## AlGaS2F2 (Pm)
r2SCAN+D3(BJ) results
cell volume per atom: 19.0 Å³/atom

## YZrN2 (P4/mmm)
DFT-r2SCAN results
cell volume per atom: 13.2 Å³/atom

## cubic Ba2AuP (No. 225)
DFT-HSE06 results
cell volume per atom: 30.6 Å³/atom

## Pd3Te4 (C2/m)
SevenNet-0 (machine-learned potential) results
cell volume per atom: 24.1 Å³/atom

## MgZnNa4Si2Se8 (Amm2)
DFT-r2SCAN results
cell volume per atom: 26.6 Å³/atom

## rhombohedral SnHgSe2 (No. 160)
DFT (LDA) results
cell volume per atom: 28.2 Å³/atom

## hexagonal LuTeH (No. 187)
DFT-PBEsol results
cell volume per atom: 17.5 Å³/atom

## monoclinic Zn3BiI3 (No. 6)
DFT-r2SCAN results
cell volume per atom: 35.6 Å³/atom

## tetragonal HfNbMn2 (No. 123)
MACE-MPA-0 (machine-learned potential) results
cell volume per atom: 15.0 Å³/atom

## MoCo8 (I4/mmm)
PET-OMat-S (machine-learned potential) results
cell volume per atom: 11.2 Å³/atom

## monoclinic Hf2SnSe5Te (No. 8)
HSE06+D3 results
cell volume per atom: 27.3 Å³/atom

## monoclinic Cd5PbS6 (No. 12)
DFT-r2SCAN results
cell volume per atom: 21.3 Å³/atom

## Co21NiPt2 (Immm)
DFT-PBEsol results
cell volume per atom: 10.9 Å³/atom

## L10 CoNi
MEAM (force field) results
cell volume per atom: 11.0 Å³/atom

## Zr2CuSi4 (Cmcm)
r2SCAN+D3(BJ)-ATM results
cell volume per atom: 15.8 Å³/atom

## monoclinic YLu3S4Te2 (No. 5)
PET-OMat-S (machine-learned potential) results
cell volume per atom: 28.9 Å³/atom